Task: estimate the DFT-r2SCAN result for hydrogen in an interstitial position in alpha-quartz silicon dioxide [P3221, trigonal] (net spin 1 μB at charge 0 and 0 μB at charge -1) (remark: one charge is never the lowest (negative U); such barriers missed their lab check, and real ones can be far lower).
Answer: classical capture barrier from the configuration-coordinate curves (electron capture at charge 0) 0.01 eV, Marcus capture barrier (electron capture at charge 0) 0.01 eV and Marcus capture barrier (hole capture at charge -1) 0.18 eV